Calculated properties

crystal, space group, system, theory, surface energy [J/m²]
CoFeReTi (110), P4mm, 8.3 Å thick film, LDA, 2.6
CuTi2 (100), I4/mmm, 5.8 Å thick film, GGA-PBEsol, 2.2